Computed values

r2SCAN predicts that ZnBeO2 (space group Pna21) has a volumetric mass density of 4.89 g/cc, a formation energy ΔEcp relative to the most competing phases of 27 meV per atom and an E_coh of 4.99 eV atom⁻¹.
r2SCAN gives a Mn4Rh6O19(012) slab (space group P-1, #2) an E_surf of 1.52 J/m2.
G0W0@r2SCAN gives GaGeSe (space group R-3m, #166) (start: r²SCAN) a G0W0-corrected r2SCAN minimum direct band gap of 1.17 eV and a lowest direct bandgap relative to the fundamental bandgap (one-shot GW from r2SCAN) of 0.00 eV.
r2SCAN+rVV10 predicts that TlDyS2 (space group R-3m, #166) (remark: 4f moments left out) has a magnetization M of 0.00 Bohr magnetons per atom.
r2SCAN+rVV10 gives a CdPtO2(OH)2(100) slab (space group P21/c, #14) (remark: perhaps lowered by a distortion) an E_surf of 1.30 J/m2.
r2SCAN gives Pd2PtCu4 (space group R-3m, #166) a V/N of 13.2 Å3/atom.
HSE06 gives La2W3O12 (space group C2/c) a theoretical lowest direct bandgap of 5.47 eV, a volumetric mass density of 6.50 g/cc and a formation energy ΔEcp relative to the most competing phases of -19 meV per atom. Experiment gives it a density of 6570 kg/m³.
r2SCAN predicts that a MgRh2Ga(102) slab (space group P4/mmm, #123) has an E_surf of 1.85 J/m2.
r2SCAN gives a wolframite InTaO4(11-1) slab an E_surf of 1.07 J/m2.
r2SCAN predicts that BaSc4RuIr3 (space group P4/nmm, #129) has a heat of formation of -0.84 eV atom⁻¹.
r2SCAN gives Ti4Mo2CoAl (space group R-3m) (remark: the magnetic order is undecided) a magnetization M of 0.02 Bohr magnetons per atom.
a learned potential, on slabs that it relaxed and DFT didn't gives HfTi2In2C2 (space group R-3m, #166) a ⟨γ⟩_Wulff (MLIP-relaxed slabs, not DFT-relaxed) of 1.30 J/m2, an area fraction of the dominant facet family in the Wulff shape (MLIP-relaxed slabs, no DFT relaxation) of 52 %, a flatness of the Wulff construction from slabs optimized with a machine-learned interatomic potential and not with DFT of 1.98, an equilibrium morphology elongation (slabs optimised with an ML potential, not with DFT) of 1 and an ECS sphericity from MLFF-relaxed slabs without DFT relaxation of 0.80.
r2SCAN predicts that WMoCo2B2 (space group Pmn21, #31) has a volumetric mass density of 11.52 g/cc, a formation energy ΔEcp relative to the most competing phases of 1 meV per atom, an E_coh of 6.28 eV atom⁻¹ and a DOS at EF of 0.23 per eV per atom.
r2SCAN predicts that Sc10RuRhPd6CuHg (space group P4mm, #99) has a heat of formation of -0.80 eV atom⁻¹.
r2SCAN predicts that Lu2O2Se (space group P-3m1, #164) has a shear modulus of 73 GPa and a Young's modulus E of 185 GPa.
r2SCAN+rVV10 gives Pd2Ag3 (space group Immm, #71) a V/N of 15.9 Å3/atom.
HSE06 predicts that In3Ga3As2Se6 (space group P2, #3) has a theoretical lowest direct bandgap of 1.34 eV and a theoretical band gap including spin-orbit coupling of 1.28 eV.
DD-RSH-CAM with spin-orbit coupling predicts that YInAl2O6 (space group Pmc21, #26) has a theoretical Eg^dir − Eg (DD-RSH-CAM) of 0.07 eV.
r2SCAN predicts that ReIr2 (space group Cmcm, #63) has a mean energy for a set of vacant lattice sites of 2.24 eV.
r2SCAN+rVV10 predicts that KY2CuTeSe3 (space group Cmcm) has a V/N of 26.7 Å3/atom.
HSE06 predicts that Cs2MgSiTe4 (space group I-42m, #121) has a theoretical band gap Eg of 2.24 eV.
r2SCAN+rVV10 predicts that Ba2SiS3F2 (space group Pnma, #62) has a theoretical band gap Eg of 3.81 eV.
Slack's formula on r2SCAN's elastic constants predicts that Sc2Zr5GeSe14 (space group P-1, #2) has a Slack-model lattice thermal conductivity κL at 300 K of 1.9 W/(m K).
HSE06 gives NaSrSnSe (space group F-43m, #216) a theoretical lowest direct bandgap of 1.10 eV and a theoretical band gap including spin-orbit coupling of 0.96 eV.
r2SCAN predicts that ordered W0.5Mo1.5C (space group Pc, #7) has a V/N of 12.4 Å3/atom.
r2SCAN+rVV10 gives In2Se2S (space group I41md, #109) a heat of formation of -0.62 eV atom⁻¹.
r2SCAN gives HoMo2SbO9 (space group C2/c, #15) a V/N of 15.4 Å3/atom.
r2SCAN predicts that Ba5In3HfTa3O18 (space group P3m1) has a magnetization M of 0.00 Bohr magnetons per atom.
r2SCAN gives a Zr8ZnAl5(023) slab (space group Cmmm, #65) an E_surf of 1.98 J/m2.
r2SCAN predicts that Pd8InB (space group P3m1) has a V/N of 14.7 Å3/atom.
r2SCAN+U+rVV10 gives NaNiCoO4 (space group P2/m, #10) (spin-unpolarized) a V/N of 10.4 Å3/atom.
r2SCAN predicts that a Nb3Se2S4(210) slab (space group P42/n, #86) (remark: perhaps lowered by a distortion) has an E_surf of 0.48 J/m2.